Calculated properties

one Na atom on free-standing single-layer 1H-MoS2 with 3 vacant S columns around one ring, at the relaxed adatom position; r2SCAN+rVV10; r_min(Na–S): 3.13 angstrom
adsorbed SiH3 on Rh(211) with preadsorbed Si at 3.7 atoms/nm², in-plane cell area 1.07 nm²; rev-vdW-DF2 (remark: this method missed its lab check on clean surfaces; an adsorbed state may be short-lived; a bond is so stretched that an adsorbate may be little more than its pieces); change in E_ads with respect to the pristine surface (positive = less strongly bound): 0.06 eV
zinc-blende ZnS in F-43m, vacancy of S next to interstitial H, charge -1, atom: Zn with 3 S at 2.43 to 2.69 Å and 1 Zn at 2.44 Å, 1.9 Å from the defect; r2SCAN meta-GGA (remark: the vacancy's electrons may be shared out unevenly); ground-state Bader charge of Zn: 0.52 e; defect-induced change in the Bader charge on zinc: -0.42 e
otherwise clean silicon(001)-2×1 with one germanium atom in the nearest like top site not bonded to the site, reaction SiH2Cl* → SiH2* + Cl* (decomposition of an adsorbed fragment; the group's Cl moves to a surface Si atom that is three or more bonds from its site, and its Si atom bonds to a surface Si atom that is two bonds from its site) at the two atoms of one dimer (Si-SiH2Cl and Si-Cl), A = 2.36 nm² per surface cell; transition-state theory on HSE06-D3(BJ)//r2SCAN+rVV10 (remark: r2SCAN+rVV10 missed its lab check on barriers; a state with two lone dangling bonds may have a lower, spin-polarized form; the reference surface relaxed to a lower form); log10 of the rate constant in s⁻¹ at 400 °C: 7.8; log10 of the rate constant in s⁻¹ at 600 °C: 8.7; log10 of the rate constant in s⁻¹ at 800 °C: 9.3; log10 of the rate constant in s⁻¹ at 1000 °C: 9.7
first transition state in the aqueous cleavage of the Si-Si bond of SiH2-Si on an edge of a ten-atom cage cut from silicon and capped with H, as on a (100) face (a cluster model of silicon) by OH⁻ with N(CH3)4⁺, 3 further explicit waters, etchant at 1 mol/L, its parts already together, associative path; at this point: Si-O forms; ωB97M-V/SMD//B3LYP-D4; Wiberg index of the scissile Si–Si bond to the leaving group: 0.98; IAO net charge q(Si) of the central atom: 0.32 e; leaving Si atom charge (IAO): 0.05 e; forming-bond Si–O Wiberg index: 0.14
Ta(NtBu)(NEt2)3 adsorbed on bare Pt(111), molecular adsorption, coverage 0.60 nm⁻²; r2SCAN+rVV10 (remark: this method missed its lab check); adsorption energy (negative if bound): -3.64 eV
W diffusion along the Σ11 (332)[1-10] symmetric tilt grain boundary in bcc Mo; RPBE (remark: the same calculation in r2SCAN missed its lab check); Q = E_f + E_m along [1-10] (E_f = 0 if no defect must form): 3.17 eV; Q = E_f + E_m along [11-3] (E_f = 0 if no defect must form): 2.82 eV; minimum activation energy over directions, referenced to bulk diffusion: -1.39 eV; lowest grain-boundary diffusion activation energy relative to bulk, including the segregation energy: -1.38 eV
hydroxylated hexagonal La2O3(0001), with 10.0 OH per nm², etch step *La + *OH + HF(g) → *La-F + H2O(g) (HF turning OH into H2O), simulation cell of 1.20 nm²; r2SCAN+rVV10 (remark: not checked against measurements; a higher saddle may lie on the way; the saddle covers only a later part of the step; the saddle covers only part of the step; the surface has many forms, and lower ones may exist; the surface is metastable, as it has a lower form); transition-state energy relative to the adsorbed products: 0.12 eV
an Al dangling bond (backed by three N) with Mg in place of the Al near the interface of Si3N4 on the polar faces of Al0.25Ga0.75N, 0.7 Å into the Al0.25Ga0.75N from interface 1, the metal face, (0001), of Al0.25Ga0.75N against Si3N4; HSE06 hybrid DFT (remark: one site in one model; shallow levels aren't counted); stable charge state across the Al0.25Ga0.75N band gap: 0.00 e
first transition state in the aqueous cleavage of the Zr-O bond of Zr(OSiH3)2(OH)-OSiH3 (a cluster model of a silicate of Zr) by HCl, 3 further explicit waters, etchant at 1 mol/L, its parts already together, a path on which the metal first binds the new group; at this point: Zr-Cl forms; ωB97M-V/SMD//B3LYP-D4; bond order (Wiberg) of the Zr–O linkage to the departing fragment: 0.77; IAO net charge q(Zr) of the central atom: 1.71 e; leaving O atom charge (IAO): -0.95 e; forming-bond Zr–Cl Wiberg index: 0.18
a-InZnO (In:Zn = 1:1), In atom (bonded to 5 O and 1 H; to 6 O without the defect; 2.07 Å from the defect) at an O vacancy holding one H (charge -1; as H on metal; the missing O was bonded to 3 In; nearest metals In at 2.1 Å, In at 2.2 Å, In at 2.3 Å, Zn at 3.1 Å and Zn at 3.2 Å); r2SCAN meta-GGA (remark: not checked against measurements; a learned potential made the glass; it may ionize in a larger cell; metals trap two of the electrons, and in HSE06 such forms are almost never as stable as charge +1; without the cell's charged background, about 0.2 eV higher per unit of positive charge; with the core hole its sign may differ); initial-state In 1s core-level binding energy shift relative to the In average in the defect-free film: 0.15 eV; initial-state contribution to the In 1s binding energy shift, referenced to the same atom with no defect present: 0.32 eV
hydroxylated m-HfO2(001) surface at a bridging OH coverage of 7.6 nm⁻², band of the antisymmetric Hf-O stretch of OH bonded to two Hf (3 modes per cell) at the reacting site after the step O-H* + HfCl4 → O-HfCl3* + HCl, in-plane cell area of 1.1 nm²; r2SCAN+rVV10 (remark: the product may have lower forms; less sure, as it couples to atoms that were held); weight of the assigned motion in the band: 39 %
IGZO in P2/m, antisite zinc on the gallium sublattice next to hafnium at the indium position, Ga and Zn ordered in rows, charge +1, spin 1/2, on the In site with 6 O at a mean 2.19 Å, about Cs symmetry, nucleus: O with 3 Zn at 1.97 to 1.98 Å and 1 Ga at 1.99 Å, 2.65 Å from the atom with the most spin; HSE06 hybrid DFT; principal component of A(¹⁷O) with the smallest absolute value: 2.52 MHz; ¹⁷O A-tensor eigenvalue of intermediate magnitude: 2.53 MHz; principal component of A(¹⁷O) with the largest absolute value: -29.5 MHz; core-polarization contribution to the ¹⁷O isotropic hyperfine coupling constant: 8.91 MHz
RuCl2(CO)3 adsorbed on Al-terminated RuAl(100) precovered with 14.9 Al per nm², 1.61 nm² cell; optB88-vdW//rev-vdW-DF2 (remark: the same calculation in rev-vdW-DF2 missed its lab check on clean surfaces; the surface itself rearranges; it may split as it lands; an adsorbed state may be short-lived; the layer is metastable; the clean surface's cell may differ in width); change in E_ads with respect to the pristine surface (positive = less strongly bound): 0.14 eV
polar o-phase (Pca21) HfO2 (100) film with 6 layers of metal ions and vacuum on both sides, polar axis along c, 1×2 supercell, clean surfaces, 2 Nd substituting for Hf in the outermost cation layer, 1 O vacancy, both per 51 Å² supercell; r2SCAN+rVV10 (remark: not checked against measurements; the doped film is only metastable; includes a lasting rearrangement of the host); average bond-vector distortion on doping, cation layer 1 counted from the dopant side: 0.86 angstrom; average bond-vector distortion on doping, cation layer 2 counted from the dopant side: 0.24 angstrom; average bond-vector distortion on doping, cation layer 3 counted from the dopant side: 0.08 angstrom; average bond-vector distortion on doping, cation layer 4 counted from the dopant side: 0.03 angstrom; average bond-vector distortion on doping, cation layer 5 counted from the dopant side: 0.01 angstrom; average bond-vector distortion on doping, cation layer 6 counted from the dopant side: 0.01 angstrom
hydroxylated α-cristobalite SiO2(101) (single silanols, 4.9 OH/nm²), band of the antisymmetric deformation of CH3 bonded to Si (6 modes per cell) at the reacting site before the step O-SiMe3* + Al2Me6 → O-Al2Me5* + SiMe4 (earlier: SiMe3(NMe2) binds at O-H and loses NMe2 as HNMe2), in-plane cell area of 1.6 nm²; r2SCAN+rVV10 (remark: such values missed their lab check in r2SCAN+rVV10); harmonic wave number of the lowest-energy mode in the band: 1434 cm^-1; ω_harm (highest mode of the band): 1465 cm^-1; harmonic vibrational wavenumber for light polarised along the surface normal: 1461 cm^-1; band position (harmonic, electric vector parallel to the surface): 1449 cm^-1